Calculations on an O atom (bonded to 1 In, 1 Ga and 1 Zn at 1.85 to 2.11 Å) in amorphous InGaZnO4 (defect-free, quenched sample 7) with r2SCAN (remark: such values missed their lab check; a learned potential made the glass) yield an electric quadrupole coupling constant C_Q of the O-17 nucleus of 5.85 MHz and an EFG asymmetry parameter η of 0.70.